DFT results

r²SCAN+rVV10 run on amorphous Ta2O5 surface with OH at an areal density of 4.7 nm⁻², Cl atom (in Cl3Ta; bonded to Ta; accepting an H bond from O; one of 3 alike) of the adsorbed product of the step O-H* + O-TaCl4* → (O)2TaCl3* + HCl (earlier: TaCl5 binds at O-H and loses Cl as HCl), at a coverage of 0.79/nm² (remark: one small patch, and a learned potential made the glass; the surface is metastable, as it has a lower form; the product may have lower forms) finished: d(Cl–Ta) = 2.43 Å, acceptor···H separation in the H bond accepted from O–H = 2.33 Å, Δz above the uppermost heavy atom of the adsorbate-free surface = 0.1 Å
r²SCAN+rVV10 run on bare Pt(111), Cl atom (in Cl4Ta; bonded to Ta; one of 2 alike) of the adsorbed product of the step TaCl5 → TaCl4* + Cl*, coverage 0.94 per nm² (remark: the program warned about the relaxation's electronic state; the product may have lower forms) finished: d(Cl–Ta) = 2.31 Å, Δz above the uppermost heavy atom of the adsorbate-free surface = 3.5 Å
r²SCAN+rVV10 run on amorphous HfO2 surface with OH at an areal density of 6.7 nm⁻², Cl atom (in Cl4Ta; bonded to Ta, and to Hf of the surface) of the adsorbed product of the step O-H* + TaCl5 → O-TaCl4* + HCl, at a coverage of 0.84/nm² (remark: one small patch, and a learned potential made the glass; the product may have lower forms) finished: d(Cl–Ta) = 2.44 Å, interatomic distance of the Cl-Hf bond (adsorbate to substrate) = 2.81 Å, Δz above the uppermost heavy atom of the adsorbate-free surface = -0.5 Å